| crystal | case | functional | remark | ²⁷Al isotropic hyperfine coupling constant [MHz] | ²⁷Al anisotropic hyperfine constant b (A∥ = a + 2b) [MHz] |
|---|---|---|---|---|---|
| sapphire (Al₂O₃) | pair made of Mg on the Al site and Hf on the Al site, charge +1, spin 1/2, about C1 symmetry, nucleus: Al with 6 O at 1.85 to 1.95 Å, 3.28 Å from the atom with the most spin | DD-PBE0 on HSE06 geometries | the isotropic part lacks core polarization | -8.83 | 0.59 |